Q: What does r2SCAN meta-GGA give for TlGd2EuN (space group #123)?
A: The density is 9.47 g cm⁻³, the cohesive energy Ec is 4.37 eV atom⁻¹ and the density of states at the Fermi level is 0.52 per eV per atom.

Q: What does r2SCAN+U give for BiCrF8 (space group C2/c)?
A: The density is 3.80 g cm⁻³ and the ΔE vs. competing phases is 73 meV/atom.